Simulation summary

When Ce2W3O12 (space group C2/c, No. 15) is calculated with r2SCAN+U, the valence band edge splitting ΔE_v between spin channels is 2.75 eV and the onset of opposite-spin states above the bottom of the conduction band is 0.08 eV.

When MgPtZn (space group Cmcm, No. 63) is calculated with r²SCAN, the unscreened Drude plasma energy is 6.93 eV, the minimum unscreened ħω_p over polarizations is 5.46 eV, the lowest-energy plasmon is 12.06 eV, the localised surface plasmon Q factor (−ε_1/ε_2) for 633 nm light is 1.3, the solar absorptivity of the opaque material is 27 % and the VLT (10 nm film) is 39 %.